Computed values

Ti3InC [Cmmm] was studied in DFT (LDA), where its V/N equals 15 Å³/atom.
NaCd$_{2}$GaO$_{4}$ [I$\bar{4}$2m, #121] was studied in DFT-PBEsol, where its V/N equals 14 Å³/atom.
Within DFT-HSE06, TaNi6Cd [P4/mmm] (on the lattice of TaNi6In) is found to have a computed E$_{g}$ of 0.0 eV.
Ta5Co [C2/m] was studied in PET-OMat-S (machine-learned potential), where its V/N equals 17 Å³/atom.
Al$_{2}$BP$_{3}$ [I$\bar{4}$m2, #119] was studied in DFT-PBEsol (remark: without LO-TO splitting), where its ω$_{max}$(Γ) equals 639 cm⁻¹.
Ta$_{2}$CuPdAl$_{2}$ [C2/m, #12] was studied in DFT-r2SCAN, where its lowest optical phonon frequency at Γ (imaginary shown as negative) equals 88.16 cm⁻¹.
Ba2LuO3F [P4/nmm] was studied in DFT-HSE06, where its c$_{13}$ equals 57.45 GPa, its c$_{33}$ equals 141.7 GPa, its c$_{44}$ equals 32.54 GPa, its ν$_{H}$ equals 0.297, its longitudinal sound speed in the polycrystalline material equals 4.547 km s⁻¹ and its polycrystalline transverse sound velocity equals 2.442 km s⁻¹.
Within DFT-r2SCAN, PbSiGe$_{2}$ [C2/m, #12] (under uniaxial strain of +1% in the [010] direction) is found to have a computed E$_{g}$ of 0.0 eV.
Within PBEsol+SOC, V$_{3}$PtS$_{3}$Se$_{5}$ [P3m1, #156] is found to have an average DOS within approximately ±0.4 eV of the Fermi level of 0.609 states/eV per atom, a max. atomic spin moment m$_{s}$ of 1.074 Bohr magnetons and a largest absolute orbital contribution to an atom's magnetic moment of 0.013 Bohr magnetons.
Within DFT-HSE06, AuLiCuPSe4 [I-4] (+1.5% uniaxial strain along [001]) (remark: without LO-TO splitting) is found to have an ω$_{max}$(Γ) of 415 cm⁻¹.
ordered Sr$_{0.5}$Ca$_{0.5}$F [R$\bar{3}$m, #166] was studied in DFT-r2SCAN (remark: doubtful), where its Fermi velocity averaged over the Fermi surface equals 2.862 10⁵ m/s.
Ta$_{2}$NbSb [Ama2, #40] was studied in SevenNet-0 (machine-learned potential) (remark: without LO-TO splitting), where its ω$_{max}$(Γ) equals 186 cm⁻¹.
Ba$_{2}$Ag$_{2}$Al [Immm, #71] (with the lattice vectors of Sr$_{2}$Ag$_{2}$Al) was studied in DFT-r2SCAN, where its average DOS within approximately ±0.2 eV of the Fermi level equals 0.614 states/eV per atom.
CaZn$_{2}$GaAl [I$\bar{4}$m2, #119] was studied in MS0, where its formation energy equals -0.3 eV/atom.
Within DFT-PBEsol, ordered AlP$_{0.2}$As$_{0.2}$Sb$_{0.6}$ [R3m, #160] is found to have a lowest optical phonon frequency at Γ (imaginary shown as negative) of 39.42 cm⁻¹.
ordered Ta$_{0.5}$Nb$_{0.5}$W$_{3}$ [P4/mmm, #123] was studied in DFT-r2SCAN, where its room-temperature resistivity equals 5 μΩ·cm.
FrPdO2 [Cmcm] was studied in DFT-r2SCAN, where its V/N equals 25 Å³/atom.
BaSrMgB$_{2}$O$_{6}$ [Cm, #8] was studied in MACE-MPA-0 (machine-learned potential), where its bulk elastic modulus equals 79 GPa.
SnSi$_{2}$ [P3m1, #156] (biaxial ε$_{∥}$ = +1.2%, (0001) plane) was studied in r²SCAN0, where its computed E$_{g}$ equals 1.4 eV.
BaZn$_{4}$La [F$\bar{4}$3m, #216] was studied in AM05, where its V/N equals 22 Å³/atom.
BaMgAu2 [R-3m] was studied in MACE-MPA-0 (machine-learned potential) (remark: without LO-TO splitting), where its ω$_{max}$(Γ) equals 226 cm⁻¹.
LaSc$_{3}$ [P$\bar{6}$m2, #187] was studied in DFT (LDA), where its average DOS within approximately ±0.2 eV of the Fermi level equals 1.838 states/eV per atom and its Fermi velocity averaged over the Fermi surface equals 1.875 10⁵ m/s.
Lu$_{3}$FeSb [Pm$\bar{3}$m, #221] was studied in DFT-HSE06, where its lowest optical phonon frequency at Γ (imaginary shown as negative) equals 58.31 cm⁻¹.
BaBO$_{3}$ [P1, #1] was studied in mBEEF, where its computed min. direct gap equals 4.845 eV.